Formula & Case & Functional & Remark & Anisotropic ¹⁰⁷Ag hyperfine constant b (A$_{∥}$ = a + 2b) [MHz] \\
\hline
cubic diamond (C) & $\mathrm{Ag_{C}}$, charge +1, spin 1, about C3v symmetry, nucleus: Ag with 12 C at 1.89 to 2.59 Å, part of the defect, 1.89 Å from the atom with the most spin & r2SCAN on HSE06 geometries & transition-metal guests' couplings missed their lab check; the orbital term is left out, and may be large & 20.9 \\
B4 ZnO & $\mathrm{Ag_{Zn}}$-$\mathrm{Na_{Zn}}$, charge 0, spin 1, about Cs symmetry, nucleus: Ag with 4 O at 2.06 to 2.13 Å, part of the defect and with the most spin & HSE06 & transition-metal guests' couplings missed their lab check; the orbital term is left out, and may be large & 5.96 \\